First-principles data

Calculations on NbWMo4 (No. 35) with PET-OMat-S (machine-learned potential) yield an average volume per atom of 16 A^3/atom. Calculations on RuPtCuAl6 (No. 99) with MACE-MPA-0 (machine-learned potential) yield an average volume per atom of 17 A^3/atom.